Calculations on AlAuLa2Se5 (space group Cmc21, no. 36) with r²SCAN+SOC yield a spin splitting of the valence band of 40 meV, a spin-splitting parameter α of the valence band of 0.23 eV Å and a conduction-band spin splitting of 0.00 meV.

With r²SCAN, we obtain for BaMn2S5Y (space group P4/mmm, no. 123) a volume per atom of 22.1 Å³/atom.

Calculations on Hf2Na2PbTe6 (space group C2/m, no. 12) with r²SCAN+rVV10 yield an average Bader charge of Na of 0.85 e, an average Bader charge of Pb of 0.77 e, an average Bader charge of Hf of 1.88 e and an average Bader charge of Te of -1.04 e.

With r²SCAN, we obtain for Au6GaSn (space group R-3, no. 148) a R(450 nm) of 69 %, a R(550 nm) of 70 %, a R(633 nm) of 69 % and a R(650 nm) of 69 %.